Simulation summary

PBEsol gives a single Cu adatom at a close-packed step on vicinal Pd(100) a distance to the nearest Pd atom at the step's foot of 2.47 Å, an adatom Bader charge at the step's foot of 0.22 e and a size of the Hirshfeld local spin moment at the step foot of 0.00 Bohr magnetons.